Simulation summary

| formula | symmetry | case | method | static permittivity, as AMSET was given it | polar phonon's effective energy [meV] |
|---|---|---|---|---|---|
| orthorhombic InSbS3 | Pnma, orthorhombic | - | phonons at Γ and the response to a field (r²SCAN+rVV10) | 26.6 | 26 |
| orthorhombic Mg2CdSe3 | Cmc21, orthorhombic | temperature: 900, bands: hse06, carriers: holes, doping: 19 | phonons at Γ and the response to a field (r²SCAN+rVV10) | 7.5 | 32 |
| rhombohedral Ba3Mo2O9 | R-3c, rhombohedral | temperature: 900, bands: hse06, carriers: electrons, doping: 19 | phonons at Γ and the response to a field (r²SCAN) | 17.7 | 42 |
| trigonal BiAlTeO6 | P312, trigonal | - | phonons at Γ and the response to a field (r²SCAN) | 22.5 | 53 |
| orthorhombic Ba2ZnSb2 | Ibam, orthorhombic | - | phonons at Γ and the response to a field (r²SCAN) | 19.1 | 17 |
| Zn3Te2Se | Cc | - | phonons at Γ and the response to a field (r²SCAN+rVV10) | 10.1 | 27 |
| kesterite Cu2BeSnS4 | - | temperature: 600, bands: hse06, carriers: holes, doping: 19 | phonons at Γ and the response to a field (r²SCAN) | 10.8 | 39 |
| AgAlSeS | Cc | - | phonons at Γ and the response to a field (r²SCAN+rVV10) | 8.0 | 34 |
| wolframite-type magnesium tungstate | - | - | phonons at Γ and the response to a field (r²SCAN) | 13.3 | 77 |
| monoclinic PbSnS2 | P21/m, monoclinic | temperature: 600, bands: hse06, carriers: holes, doping: 19 | phonons at Γ and the response to a field (r²SCAN+rVV10) | 32.3 | 30 |
| Sb2SeS2 | R-3m | - | phonons at Γ and the response to a field (r²SCAN+rVV10) | 193.5 | 28 |
| BiInO3 | Pna21 | - | phonons at Γ and the response to a field (r²SCAN) | 45.1 | 54 |
| monoclinic Mg2NbN3 | P21/c, monoclinic | temperature: 600, bands: hse06, carriers: holes, doping: 19 | phonons at Γ and the response to a field (r²SCAN) | 39.2 | 79 |
| monoclinic CdZn2O3 | Cc, monoclinic | - | phonons at Γ and the response to a field (r²SCAN) | 10.8 | 62 |
| tetragonal Cd4BeSe5 | I-4, tetragonal | - | phonons at Γ and the response to a field (r²SCAN) | 10.0 | 26 |
| tetragonal Cu2InGaTe4 | I-4, tetragonal | - | phonons at Γ and the response to a field (r²SCAN+rVV10) | 13.6 | 21 |
| triclinic TlSeS2 | P1, triclinic | - | phonons at Γ and the response to a field (r²SCAN+rVV10) | 12.6 | 12 |
| monoclinic Mg2InSbN4 | Pc, monoclinic | temperature: 900, bands: hse06, carriers: electrons, doping: 19 | phonons at Γ and the response to a field (r²SCAN) | 9.5 | 78 |
| olivine-type Mg2SiS4 | Pnma, orthorhombic | - | phonons at Γ and the response to a field (r²SCAN) | 9.0 | 46 |
| tetragonal RbInTe2 | I4/mcm, tetragonal | - | phonons at Γ and the response to a field (r²SCAN) | 9.5 | 16 |
| Zn3SeS2 | Cc | - | phonons at Γ and the response to a field (r²SCAN) | 8.9 | 38 |
| monoclinic Cu2HgSiSeS3 | Cm, monoclinic | - | phonons at Γ and the response to a field (r²SCAN) | 13.8 | 18 |
| α-germanium selenide | Pnma, orthorhombic | temperature: 300, bands: hse06, carriers: holes, doping: 19 | phonons at Γ and the response to a field (r²SCAN+D4) | 18.0 | 25 |
| orthorhombic AgInTeSe | I212121, orthorhombic | - | phonons at Γ and the response to a field (r²SCAN+rVV10) | 11.9 | 21 |